gaseous Si(OH)(OEt)2, name: diethoxo(hydroxo)silicon; ωB97M-V without VV10//ωB97X-D3(BJ) (remark: not checked against measurements); static isotropic electronic polarizability α_iso: 13.8 Å³
gaseous Ti(SiH3)Cl3, name: trichloro(silyl)titanium; ωB97M-V without VV10//ωB97X-D3(BJ) (remark: not checked against measurements); static isotropic electronic polarizability α_iso: 16.6 Å³
gaseous Mo(OH)2, name: dihydroxomolybdenum; ωB97M-V without VV10//ωB97X-D3(BJ) (remark: not checked against measurements); static isotropic electronic polarizability α_iso: 8.55 Å³
gaseous ZrCl(OMe)3, name: chlorotrimethoxozirconium; ωB97M-V without VV10//ωB97X-D3(BJ) (remark: not checked against measurements); static isotropic electronic polarizability α_iso: 16.4 Å³
gaseous AlH(NH3), name: amminehydridoaluminium; ωB97M-V without VV10//ωB97X-D3(BJ) (remark: not checked against measurements); static isotropic electronic polarizability α_iso: 10.1 Å³
gaseous RuBr4, name: ruthenium tetrabromide; ωB97M-V without VV10//ωB97X-D3(BJ) (remark: not checked against measurements); static isotropic electronic polarizability α_iso: 20.6 Å³
gaseous ReBr3, name: rhenium tribromide; ωB97M-V without VV10//ωB97X-D3(BJ) (remark: not checked against measurements); static isotropic electronic polarizability α_iso: 16.1 Å³
gaseous Al(C5Me5), name: (pentamethylcyclopentadienyl)aluminium; ωB97M-V without VV10//ωB97X-D3(BJ) (remark: not checked against measurements); static isotropic electronic polarizability α_iso: 23.0 Å³
gaseous SnF4(NHMe2), name: (dimethylamine)tetrafluorotin; ωB97M-V without VV10//ωB97X-D3(BJ) (remark: not checked against measurements); static isotropic electronic polarizability α_iso: 10.2 Å³
gaseous nBu, name: butyl radical; ωB97M-V without VV10//ωB97X-D3(BJ) (remark: not checked against measurements); static isotropic electronic polarizability α_iso: 7.98 Å³
gaseous CuCl(OH2), name: aquachlorocopper; ωB97M-V without VV10//ωB97X-D3(BJ) (remark: not checked against measurements); static isotropic electronic polarizability α_iso: 6.88 Å³
gaseous CoCp(CO)(NH3), name: ammine(carbonyl)(cyclopentadienyl)cobalt; ωB97M-V without VV10//ωB97X-D3(BJ) (remark: not checked against measurements; a ground state's spin is unsure); static isotropic electronic polarizability α_iso: 16.5 Å³
gaseous AsH(SiH3), name: hydrido(silyl)arsenic; ωB97M-V without VV10//ωB97X-D3(BJ) (remark: not checked against measurements); static isotropic electronic polarizability α_iso: 9.53 Å³
gaseous SbClBr2, name: dibromochloroantimony; ωB97M-V without VV10//ωB97X-D3(BJ) (remark: not checked against measurements); static isotropic electronic polarizability α_iso: 14.9 Å³
gaseous InCl3(NHMe2), name: trichloro(dimethylamine)indium; ωB97M-V without VV10//ωB97X-D3(BJ) (remark: not checked against measurements); static isotropic electronic polarizability α_iso: 16.5 Å³
gaseous In(vinyl), name: vinylindium; ωB97M-V without VV10//ωB97X-D3(BJ) (remark: not checked against measurements); static isotropic electronic polarizability α_iso: 11.1 Å³